[DD-RSH-CAM] rhombohedral LaAlO3 [R-3c], Mg on Al's site: nearest-neighbour Mg–O distance, charge state +1 = 1.95 Å, magnitude of the Mg displacement from its lattice site for defect charge +1 = 0.07 Å, nearest-neighbour Mg–O distance, charge state -1 = 2.00 Å, magnitude of the Mg displacement from its lattice site for defect charge -1 = 0.00 Å